DFT results

Formula, Case, Theory, Remark, Transition level above valence band of diamond (0/-1) [eV]
a C dangling bond (backed by three C) near the interface of SiO2 on diamond(111), 0.9 Å into the diamond from interface 2, r²SCAN, one site in one model; the same calculation in HSE06 failed its lab check on Si and SiC, 2.65